DFT results

[HSE06] rhombohedral TiBaO₃, substitutional Ga on the Ba site (GaBa): dNN(Ga–O) at q = +1 = 1.90 Å, Ga off-site displacement, q = +1 = 1.32 Å, dNN(Ga–O) at q = -1 = 2.46 Å, Ga off-site displacement, q = -1 = 0.35 Å
[HSE06] cubic TiSrO₃, substitutional Ga on the Ti site (GaTi) (remark: this charge state isn't settled): dNN(Ga–O) at q = +1 = 1.84 Å, Ga off-site displacement, q = +1 = 0.28 Å, dNN(Ga–O) at q = -1 = 1.98 Å, Ga off-site displacement, q = -1 = 0.00 Å
[r2SCAN] YAG (Al₅Y₃O₁₂), substitutional Ga on the Al site (GaAl), Wyckoff position 24d, coordinated by 4 O at an average distance of 1.77 Å (remark: this charge state isn't settled): dNN(Ga–O) at q = +1 = 1.82 Å, Ga off-site displacement, q = +1 = 0.08 Å
[HSE06] rhombohedral YOF, substitutional Ga on the Y site (GaY) (remark: this charge state isn't settled): dNN(Ga–O) at q = -2 = 2.28 Å, Ga off-site displacement, q = -2 = 0.10 Å
[DD-RSH-CAM] HfSiO4 (space group I41/amd), Ga on Si's site (remark: this charge state isn't settled): dNN(Ga–O) at q = +1 = 1.71 Å, Ga off-site displacement, q = +1 = 0.53 Å, dNN(Ga–O) at q = 0 = 1.75 Å, Ga off-site displacement, q = 0 = 0.22 Å, dNN(Ga–O) at q = -1 = 1.79 Å, Ga off-site displacement, q = -1 = 0.00 Å
[r2SCAN] ZrHfO₄ (space group Cmmm), substitutional Ga on the Hf site (GaHf) (remark: this charge state isn't settled): dNN(Ga–O) at q = +2 = 1.84 Å, Ga off-site displacement, q = +2 = 0.42 Å, dNN(Ga–O) at q = 0 = 1.99 Å, Ga off-site displacement, q = 0 = 0.09 Å